DFT results

| Crystal | Symmetry | System | Theory | Remark | Result |
|---|---|---|---|---|---|
| 1T-platinum(IV) sulfide | - | bromine-on-sulfur substitution | HSE06 | - | (1+/0) thermodynamic transition level above the valence band edge 0.74 eV; (1+/0) thermodynamic transition level below the conduction band edge 0.48 eV |
| zircon-type scandium arsenate | - | oxygen interstitial | r²SCAN with HSE06 band edges | further charges may be stable | (3+/2+) thermodynamic transition level above the valence band edge 0.11 eV |
| double perovskite calcium magnesium tungstate | - | lithium-on-magnesium substitution | r²SCAN with HSE06 band edges | - | (3+/0) thermodynamic transition level above the valence band edge 1.05 eV |
| TiO2 glass | - | interstitial platinum atom, site-averaged | HSE06 | this method failed its lab check; a learned potential made the glass | (4+/3+) thermodynamic transition level above the valence band edge 1.76 eV; (4+/3+) thermodynamic transition level below the conduction band edge 2.49 eV; (3+/2+) thermodynamic transition level above the valence band edge 1.48 eV; (3+/2+) thermodynamic transition level below the conduction band edge 2.76 eV; (2+/1+) thermodynamic transition level above the valence band edge 3.44 eV; (2+/1+) thermodynamic transition level below the conduction band edge 0.81 eV |
| MgTe2O5 | Pbcn | Sb on Te's site | DD-RSH-CAM | further charges may be stable | (0/1−) thermodynamic transition level above the valence band edge 1.10 eV; (0/1−) thermodynamic transition level below the conduction band edge 3.16 eV |
| aluminum molybdate (Al2Mo3O12) | No. 60 | manganese-on-molybdenum substitution, crystallographic site 8d, x/a = 0.15, y/b = 0.1, z/c = 0.38 | r²SCAN with HSE06 band edges | - | (1+/0) thermodynamic transition level above the valence band edge 2.04 eV; (1+/0) thermodynamic transition level below the conduction band edge 3.25 eV |
| GaAl2P3 | No. 9 | aluminum vacancy, Wyckoff position 4a (0.5, 0.08, 0.5) | r²SCAN with HSE06 band edges | further charges may be stable | (3+/1+) thermodynamic transition level above the valence band edge 0.49 eV; (3+/1+) thermodynamic transition level below the conduction band edge 1.80 eV; (1+/1−) thermodynamic transition level above the valence band edge 1.11 eV; (1+/1−) thermodynamic transition level below the conduction band edge 1.18 eV; (1−/2−) thermodynamic transition level above the valence band edge 1.38 eV; (1−/2−) thermodynamic transition level below the conduction band edge 0.91 eV |
| Bi12GeO20 | I23 | Al on Ge's site | r²SCAN with HSE06 band edges | - | (0/1−) thermodynamic transition level above the valence band edge 0.60 eV; (0/1−) thermodynamic transition level below the conduction band edge 3.03 eV |